* amorphous Si2N2O, reaction Si-N + HCl → Si-Cl + H-N of one molecule with one Si-N bond, at one 1.76 Å bond picked as typical, with the attacked Si bonded to 1 O and 3 N, and the leaving N to 3 Si at angles of 134° and 139° to the bond: r2SCAN+rVV10 (remark: this method missed its lab check on reaction energies; a learned potential made the glass) reaction energy (from the free gas and the empty glass, negative if favourable) 1.35 eV
* HCl* → Cl* + H* bond scission on Si-terminated PtSi (011), axes labelled b < a < c, pre-covered with 7.6 Pt nm⁻², simulation cell of 1.58 nm² in the surface plane: r2SCAN+rVV10//rev-vdW-DF2 (remark: not checked against measurements; an adsorbed state may be short-lived; the surface itself rearranges; the layer rearranges into a lower form than its reference; the layer has a lower arrangement that the search missed) reaction energy (each species adsorbed separately) -1.62 eV
* C2H5* dissociation to CH3* + CH2* on Ni2Al3(10-11)-Al: optB88-vdW//rev-vdW-DF2 (remark: not checked against measurements) reaction energy (each species adsorbed separately) -0.47 eV
* non-crystalline InGaZnO4, reaction Ga-O + CH3OH → Ga-OCH3 + H-O of one molecule with one Ga-O bond, one bond chosen for a low-lying TS, d(Ga–O) = 1.84 Å, ∠Ga–O–Ga = 114° and 152° from this bond, 4 O on the attacked Ga, 3 Ga on the leaving O: rev-vdW-DF2 on r2SCAN+rVV10 geometries (remark: the same calculation in r2SCAN+rVV10 missed its lab check on reaction energies; a learned potential made the glass; other bonds change too; the search is unsure in glasses with a metal; the attacked bond doesn't fully break) reaction energy (from the free gas and the empty glass, negative if favourable) 0.89 eV
* elementary step CH2C(O)CCHCHC* + O* → CHC(O)CCHCHC* + OH* on Pt(111): optB88-vdW//rev-vdW-DF2 (remark: not checked against measurements) reaction energy (each species adsorbed separately) -0.08 eV
* fluorinated α-phase Al2O3(0001) with 10.2 F per square nanometre, ligand transfer F* + Ga(CH3)3 → CH3* + GaF(CH3)2, which hands CH3 to a top Al atom (originally bonded to 2 O and 2 F), lateral cell area of 1.37 nm²: r2SCAN+rVV10 (remark: not checked against measurements; the starting site has a lower form) reaction energy (from the separated reactants to the separated products) 0.33 eV
* the reaction AlH(CH3)2* → AlH(CH3)* + CH3* on Al/Ni-terminated NiAl(110) precovered with 2.4 acac per nm², 1.64 nm² cell, acac: acetylacetonate: RPBE//rev-vdW-DF2 (remark: this method puts whole depositions too far uphill; an adsorbed state may be short-lived) reaction energy (each species adsorbed separately) -0.14 eV
* reaction Hf(NH3)CpCl* → Hf(NH2)CpCl* + H* on Hf/N-terminated HfN(100): r2SCAN+rVV10//rev-vdW-DF2 (remark: this method puts whole depositions too far uphill) reaction energy (each species adsorbed separately) -1.95 eV
* amorphous HfSiO4, reaction Hf-O + CH3OH → Hf-OCH3 + H-O of one molecule with one Hf-O bond, at one 2 Å bond picked for a low transition state, with the attacked Hf bonded to 6 O, and the leaving O to 1 Si and 1 Hf at an angle of 164° to the bond: PBE0-D3(BJ) on r2SCAN+rVV10 geometries (remark: the same calculation in r2SCAN+rVV10 missed its lab check on reaction energies; a learned potential made the glass; other bonds change too; the search is unsure in glasses with a metal) reaction energy (from the free gas and the empty glass, negative if favourable) -0.96 eV
* elementary step *MoOBr → *MoO + *Br on tetragonal-phase MoSi2(110) with mixed Mo/Si termination: rev-vdW-DF2 (remark: this method puts whole depositions too far uphill) reaction energy (each species adsorbed separately) 1.22 eV
* hydroxylated hexagonal La2O3(0001), with 10.0 OH per nm², reaction O-H* + WF6 → O-WF5* + HF (first ligand exchange), 1.20 nm² cell: HSE06-D3(BJ)//r2SCAN+rVV10 (remark: not checked against measurements; other bonds change too) reaction energy (from the separated reactants to the separated products) -2.62 eV, reaction energy (from the separated reactants to the adsorbed products, before desorption) -3.20 eV, desorption energy of the gaseous product 0.58 eV
* reaction Ru(Me-amd)2(CO)2* → Ru(Me-amd)(CO)2* + Me-amd* on Ru(10-15) precovered with 23.6 B per nm², 1.69 nm² cell, Me-amd: N,N'-dimethylacetamidinate: r2SCAN+rVV10//rev-vdW-DF2 (remark: this method puts whole depositions too far uphill; the search may have missed a lower arrangement of the layer) reaction energy (each species adsorbed separately) -4.43 eV